1. Al at the Σ5 (310)[001] symmetric tilt grain boundary in bcc Mo, one solute atom per 0.78 nm²: PBEsol (remark: the same calculation in r2SCAN missed its lab check) minimum segregation energy over all sites, relative to a substitutional site in bulk Mo (negative if bound) -0.10 eV